Q: What does HSE12 give for the (100) surface of KLi2SbSe4 (I-42m) (7.0 Å film)?
A: The CBM depth below vacuum is 3.51 eV.